DFT results

At the PBE level, IrCuAl<sub>4</sub> (space group I422, no. 97) shows a density of states within about 0.4 eV of the Fermi level of 0.406 states/eV per atom. At the r2SCAN level, neutral Nb on the Ta site (Nb<sub>Ta</sub>) in TaNbN (space group P31m, no. 157) (27-atom simulation cell) shows a density of states within about 0.4 eV of the Fermi level of 0.377 states/eV per atom. According to PBE, a neutral La vacancy in rock-salt LaAs (space group Fm-3m) (54-atom cell) (remark: doubtful) has a density of states within about 0.4 eV of the Fermi level of 0.297 states/eV per atom. At the PBE level, a C atom occupying a N lattice site (C<sub>N</sub>) in HfWN<sub>2</sub> (space group P-6m2, no. 187) (substituted fraction x = 1/18) shows a density of states within about 0.4 eV of the Fermi level of 0.320 states/eV per atom. At the r2SCAN level, a neutral O interstitial defect (O<sub>i</sub>) in α-titanium (space group P6<sub>3</sub>/mmc, no. 194) (36-atom simulation cell) shows a density of states within about 0.4 eV of the Fermi level of 1.010 states/eV per atom. According to PBE, ordered Hf<sub>0.25</sub>Ti<sub>0.75</sub>Si<sub>2</sub> (space group C222, no. 21) has a density of states within about 0.4 eV of the Fermi level of 0.338 states/eV per atom. According to PBEsol, NbRu<sub>2</sub>Al (space group Fm-3m, no. 225) has a density of states within about 0.4 eV of the Fermi level of 0.123 states/eV per atom. According to r2SCAN, Sr<sub>2</sub>Pt<sub>5</sub>Cd<sub>5</sub> (space group Amm2, no. 38) has a density of states within about 0.4 eV of the Fermi level of 0.390 states/eV per atom. At the rSCAN level, Cr3Si-type Nb<sub>3</sub>Sb shows a density of states within about 0.4 eV of the Fermi level of 0.691 states/eV per atom. At the PBE level, a C atom occupying a N lattice site (C<sub>N</sub>) in TaMoN (space group P4/nmm, no. 129) (substituted fraction x = 1/8) shows a density of states within about 0.4 eV of the Fermi level of 0.286 states/eV per atom. At the PBEsol level, Hf<sub>3</sub>Ru<sub>3</sub>BiAs<sub>2</sub> (space group P3, no. 143) shows a density of states within about 0.4 eV of the Fermi level of 0.511 states/eV per atom. At the PBE level, SrPd<sub>2</sub>As<sub>2</sub> (space group P2/m, no. 10) shows a density of states within about 0.4 eV of the Fermi level of 0.408 states/eV per atom. According to GFN1-xTB (tight binding), a neutral S interstitial in 1T-NbS2 (space group P-3m1) (under +1% of biaxial strain in the (0001) plane, 27-atom cell) (remark: doubtful: it relaxed to a cell whose proportions differ from the given one's by over 8%) has a density of states within about 0.4 eV of the Fermi level of 0.882 states/eV per atom. At the PBEsol level, a neutral Ru vacancy (V<sub>Ru</sub>) in RuCo<sub>3</sub>Si<sub>4</sub> (space group R3, no. 146) (32-atom simulation cell) (remark: doubtful) shows a density of states within about 0.4 eV of the Fermi level of 0.472 states/eV per atom and a spin polarisation near the Fermi level of -8.75 %. At the optB86b-vdW level, an In atom occupying a Pd lattice site (In<sub>Pd</sub>) (site 4 of 4) in Pd<sub>7</sub>Ga<sub>3</sub> (space group C2/m, no. 12) (with 7.14% indium) shows a density of states within about 0.4 eV of the Fermi level of 0.327 states/eV per atom. According to r2SCAN, TiNbAl<sub>6</sub> (space group Cmmm, no. 65) has a density of states within about 0.4 eV of the Fermi level of 0.302 states/eV per atom. At the vdW-DF-cx level, Co<sub>2</sub>NiAl (space group I4/mmm, no. 139) shows a density of states within about 0.4 eV of the Fermi level of 1.216 states/eV per atom, a spin polarisation near the Fermi level of -58.74 % and a largest spin moment on one atom of 1.200 μB. At the LAK level, ordered Ta<sub>0.5</sub>Nb<sub>0.5</sub>WSe<sub>4</sub> (space group P-6m2, no. 187) shows a density of states within about 0.4 eV of the Fermi level of 0.348 states/eV per atom. At the r2SCAN level, a neutral N vacancy (site 5 of 5) in Al6N5P (space group P3m1) (36-atom cell) shows a density of states within about 0.4 eV of the Fermi level of 0.142 states/eV per atom. At the PBE level, W substituting for Mo (site 1 of 2) in TaMo3N4 (space group C2/m) (16.7% W) shows a density of states within about 0.4 eV of the Fermi level of 0.421 states/eV per atom. At the PBEsol level, Ru<sub>2</sub>Si (space group Pnma, no. 62) shows a density of states within about 0.4 eV of the Fermi level of 0.770 states/eV per atom. According to PBE, a neutral In vacancy (next to 9 Ta) in Ta6In5 (space group P63/mmc) (44-atom cell) has a density of states within about 0.4 eV of the Fermi level of 0.620 states/eV per atom. According to PBEsol, a Nb atom occupying a Ta lattice site (Nb<sub>Ta</sub>) in TaMoC<sub>2</sub> (space group P-6m2, no. 187) (with 11.1% niobium) has a density of states within about 0.4 eV of the Fermi level of 0.512 states/eV per atom. At the PBE level, Co<sub>5</sub>Pt<sub>4</sub>Pd (space group P4/mmm, no. 123) shows a density of states within about 0.4 eV of the Fermi level of 1.132 states/eV per atom, a spin polarisation near the Fermi level of -63.51 % and a largest spin moment on one atom of 1.946 μB. According to PBE, a sheet of V<sub>2</sub>MoReS<sub>8</sub> (remark: doubtful) has a density of states within about 0.4 eV of the Fermi level of 0.301 states/eV per atom. According to rSCAN, Sb substituting for Pt in PtSeTe (space group P3m1) (1 in 9) (remark: doubtful) has a density of states within about 0.4 eV of the Fermi level of 0.321 states/eV per atom. According to PBEsol, an O atom occupying a N lattice site (O<sub>N</sub>) (next to 6 Nb) in ordered Ta<sub>0.5</sub>Nb<sub>1.5</sub>CN (space group Pmm2, no. 25) (with 25% oxygen) has a density of states within about 0.4 eV of the Fermi level of 0.452 states/eV per atom. At the PBEsol level, neutral Nb on the vanadium site (Nb<sub>V</sub>) in Nb<sub>2</sub>VTiN<sub>4</sub> (space group P-3m1, no. 164) (32-atom simulation cell) shows a density of states within about 0.4 eV of the Fermi level of 0.508 states/eV per atom. At the r2SCAN level, ordered W<sub>0.5</sub>Mo<sub>0.5</sub>Al<sub>5</sub> (space group P312, no. 149) shows a density of states within about 0.4 eV of the Fermi level of 0.177 states/eV per atom. According to r2SCAN+rVV10, neutral Se on the Mo site (Se<sub>Mo</sub>) in TiMoSe<sub>2</sub>Te<sub>2</sub> (space group P3m1, no. 156) (24-atom simulation cell) has a density of states within about 0.4 eV of the Fermi level of 0.520 states/eV per atom. At the PBEsol level, CoNiCu (space group I4mm, no. 107) shows a density of states within about 0.4 eV of the Fermi level of 0.981 states/eV per atom, a spin polarisation near the Fermi level of -61.33 % and a largest spin moment on one atom of 1.678 μB. According to PBEsol, a neutral N vacancy (V<sub>N</sub>) (next to 4 In and 2 Y) in YInN<sub>2</sub> (space group P4/mmm, no. 123) (32-atom simulation cell) (remark: doubtful) has a density of states within about 0.4 eV of the Fermi level of 0.121 states/eV per atom.